Calculated properties

r2SCAN+rVV10 run on FePd [P63/mmc, No. 194], (10-10) surface, film thickness 4.6 Å finished: magnetic moment per atom = 1.70 μB per atom
DFT (PBEsol) run on brannerite-type CdV2O6 [C2/m], (010) surface, 7.1 Å film finished: ionization energy = 7.00 eV
DFT (PBE) run on W2MoSi6 [Fmmm, No. 69], (010) surface, film thickness 11.8 Å finished: surface formation energy = 2.44 J/m^2
vdW-DF2 run on In4AsPO10 [P1, No. 1], neutral V_In (site 4 of 4), 32-site supercell, all Δμ = 0 relative to the elemental phases (remark: doubtful: it includes the strain energy of another functional's geometry) finished: energy of formation = 5.25 eV
DFT (r2SCAN) run on Al5P2As3 [R3m], Zn substituting for Al (site 3 of 5), 1 in 15 finished: unit cell dimension a = 3.945 angstrom, length of lattice vector c = 48.60 angstrom, avg. dopant–NN distance (4 neighbors) = 2.424 angstrom, ΔV_atom/V_atom = -0.189 %
DFT (PBE) run on rock-salt ZnO [Fm-3m, No. 225], (110) surface, film thickness 4.6 Å finished: vacuum work function = 4.97 eV [experimental value: ZnO (wurtzite, P63mc): work function = 4.5 eV (nominal, varies with doping and surface)]
MACE-MPA-0 (machine-learned potential) run on ordered LiGa0.5Al0.5O2 [C2/m, No. 12] finished: formation energy from the elements = -2.47 eV/atom
DFT (r2SCAN) run on HfSnO4 [C2/m], (100) surface, 5.3 Å film finished: ionization energy = 6.24 eV